Computed values

CuGaGe (#216) by LDA → atomic volume 15.7 Å3/atom
Mg₅CdTe₃Se₃ (#25) by HSE06 → atomic volume 23.7 Å3/atom